Computed values

Calculations on Sc3SnB (space group Pm-3m, cubic) (crystal structure from r2SCAN) with PBEsol + Boltzmann transport with a constant relaxation time (remark: the same calculation in r2SCAN missed its lab check on Hall coefficients for a constant mean free path; the mean Hall coefficient's sign depends on the scattering that is assumed) yield an ordinary R_H at 295 K (low-field limit, negative if electron-like) of -19.8 ×10⁻¹⁰ m³/C.

Calculations on LiAuSn (space group P63/mmc, hexagonal) (crystal structure from r2SCAN) with r2SCAN + Boltzmann transport with a constant relaxation time (remark: this method missed its lab check on Hall coefficients for a constant mean free path) yield a normal Hall coefficient at 295 K (low field along a, negative for n-type conduction) of 1.57 ×10⁻¹⁰ m³/C, a weak-field ordinary Hall constant at 295 K for a c-axis field (positive if hole-like) of 4.71 ×10⁻¹⁰ m³/C and an ordinary Hall coefficient R_0 in the weak-field limit at 295 K, averaged over directions (negative for electron-like carriers) of 2.62 ×10⁻¹⁰ m³/C.